formula & system & method & remark & initial-state Zn 1s core-level shift (CLS) from the mean Zn binding energy in the defect-free film [eV] & initial-state Zn 1s core-level binding energy shift relative to the same atom in the defect-free structure [eV] \\
\hline
amorphous InGaZnO4 & Zn atom (bonded to 3 O; to 4 O without the defect; 2.11 Å from the defect) at an O vacancy (charge 0; the missing O was bonded to 2 Ga and 1 Zn; nearest metals Ga at 1.1 Å, Zn at 2.1 Å, Ga at 2.8 Å, Ga at 3.0 Å and Ga at 3.2 Å) & DFT-r2SCAN & not checked against measurements; a learned potential made the glass; with the core hole its sign may differ & 0.62 & 0.35 \\